HSE predicts that KCa4Co8GaGe7 [I4mm] has a calculated band gap of 0.00 eV.

r²SCAN gives the (130) facet of LuHf2ON3 [No. 63] a surface energy of 1.68 J/m2.

HSE gives Gd2O(CO3)2 [No. 150] a calculated least direct gap of 4.85 eV, a density of 5.59 g/cm³ and an energy above competing phases of 126 meV/atom.

GGA-PBEsol predicts that Nb3WIr2Pt6 [No. 25] has a shear modulus of 131 GPa and a Young's modulus of 343 GPa.

r²SCAN+rVV10 gives Ni2AlSe4 [No. 166] a formation energy of -0.56 eV/atom.

r²SCAN gives a neutral vacant C site in TaNbC [No. 26] (C-rich) a formation energy of 3.29 eV.

r²SCAN gives the (100) facet of GeV2O5 [No. 63] a surface energy of 1.01 J/m2.

G0W0 from r²SCAN (with r²SCAN's spin-orbit coupling added) predicts that Mg5CdS6 [No. 12] has a calculated least direct gap by G0W0 with spin-orbit coupling of 3.77 eV and a calculated excess of the least direct gap over the band gap by G0W0 with spin-orbit coupling of 0.03 eV.

r²SCAN+rVV10 predicts that Cs2Cd3TeS3 [Pna21] has a volume of 31.3 Å³/atom.

r²SCAN+U gives Na2FeAlO4 [No. 82] a volume of 12.8 Å³/atom.

r²SCAN gives Rb6Li2Cu4Te3S3 [No. 38] a net magnetic moment of 0.00 μB/atom.

r²SCAN gives a neutral vacant Cu site in CuInSnS4 thiospinel [No. 74] a change of the net moment by a vacancy of 0.00 μB.

r²SCAN+U predicts that WSi2O6 [No. 15] has a net magnetic moment of 0.00 μB/atom.

r²SCAN gives the (110) surface of PdAl3 [Cmcm] a work function of 4.16 eV.

HSE predicts that rock-salt ZnO [Fm-3m] has a complexity factor of the electrons in HSE06 of 1, an electron mass in HSE06, in the lightest direction of 0.23 mₑ, an electron mass in HSE06, in the heaviest direction of 0.23 mₑ, an assured complexity factor of the electrons in HSE06 of 1 and an assured density-of-states mass of the electrons in HSE06 of 0.23 mₑ.

r²SCAN+rVV10 gives Zn2InAsTe2 [Pmn21] a shear modulus of 26 GPa and a Young's modulus of 67 GPa.